Simulation summary

compound, system, functional, remark, energy barrier to migrate 10 Å from the most stable site [eV]
excess Na atom in non-crystalline Sc₂O₃, "net charge +1, mean of the cells", HSE06 on r²SCAN geometries, not checked against measurements; a learned potential made the glass; a lower path may be missing, 1.98
an extra Mo atom in amorphous ZrO2, "charge 0, mean over cells", HSE06 on r²SCAN geometries, not checked against measurements; a learned potential made the glass; an electronic state is unsure, 3.50
interstitial Ag in OSG (SiCOH) (a quarter of bridging linkages CH₂), "net charge 0, mean of the cells", r²SCAN+rVV10 on r²SCAN geometries, not checked against measurements; the glass is a bond-switching model, 0.34
excess Ag atom in non-crystalline Si₄O₅N₂, "net charge +1, mean of the cells", HSE06 on r²SCAN geometries, not checked against measurements; a learned potential made the glass, 0.90
excess Ir atom in non-crystalline LaAlO₃, "net charge 0, mean of the cells", DD-PBE0 on r²SCAN geometries, not checked against measurements; a learned potential made the glass, 1.87
excess Ir atom in non-crystalline Hf₂Si₂O₅N₂, "net charge +1, mean of the cells", PBEsol on r²SCAN geometries, not checked against measurements; a learned potential made the glass; a lower path may be missing, 3.34
excess Ni atom in non-crystalline HfSiO₄, "net charge +1, mean of the cells", PBEsol on r²SCAN geometries, not checked against measurements; a learned potential made the glass, 1.11
excess Ta atom in non-crystalline Al₂O₃, "net charge 0, mean of the cells", DD-PBE0 on r²SCAN geometries, not checked against measurements; a learned potential made the glass; an electronic state is unsure; a lower path may be missing, 4.73
excess Cd atom in non-crystalline InGaZnO₄, "net charge +2, mean of the cells", r²SCAN+rVV10 on r²SCAN geometries, "not checked against measurements; a learned potential made the glass; a lower path may be missing; the glass settles at the lowest site, which raises the barrier", 2.31
"amorphous SiO₂ with one OH group to six Si, containing one interstitial Co atom", "net charge +1, mean of the cells", HSE06 on r²SCAN geometries, not checked against measurements; the glass is a bond-switching model, 0.88
excess W atom in non-crystalline Ga₂O₃, "net charge +5, mean of the cells", HSE06 on r²SCAN geometries, not checked against measurements; a learned potential made the glass; charge or spin leaves the guest in some cells; a saddle is unconfirmed; a lower path may be missing; an electronic state is unsure, 7.90
extra Rh atom in low-density amorphous SiO₂, "net charge +1, mean of the cells", PBEsol on r²SCAN geometries, not checked against measurements; the glass is a bond-switching model, 0.72
an extra Ti atom in hydrogenated amorphous silicon nitride (SiN:H) with 20% H, "charge +1, mean over cells", PBEsol on r²SCAN geometries, not checked against measurements; the glass is a bond-switching model; charge or spin leaves the guest in some cells; an electronic state is unsure; a lower path may be missing, 3.45
excess Ni atom in non-crystalline La₂Hf₂O₇, "net charge +1, mean of the cells", DD-PBE0 on r²SCAN geometries, not checked against measurements; a learned potential made the glass, 1.30
one Ge interstitial in carbon-doped oxide (SiCOH) with a methyl-to-Si ratio of 1/3, "net charge 0, mean of the cells", HSE06 on r²SCAN geometries, not checked against measurements; the glass is a bond-switching model, 2.77
an extra Sb atom in amorphous La2O3, "charge +3, mean over cells", HSE06 on r²SCAN geometries, "not checked against measurements; a learned potential made the glass; a saddle is unconfirmed; a lower path may be missing; the glass settles at the lowest site, which raises the barrier", 7.17